DFT results

BiAgPCl, ultrathin sheet, both in-plane lattice constants changed by +2% / LDA (remark: doubtful) / ionization potential (IP) 4.23 eV
WMoO6, sheet, -1% biaxial strain in its plane / PBE (remark: doubtful) / ionization potential (IP) 8.58 eV